Ru substituting for Al at the coincidence interface of Al-terminated θ-CuAl2(001) with Ti(0001), solute coverage 1 atom per 1.08 nm², 3:15 coincidence cell, 15° rotation, Ti strained 0.1% and -3.6% | PBEsol (remark: not checked against measurements; an idealized interface, with no sites tried inside the Ti; the partner has distorted; the interface was relaxed in a higher electronic state) | solute segregation energy to the energetically preferred site from a substitutional site in bulk CuAl2 (negative if bound): -1.06 eV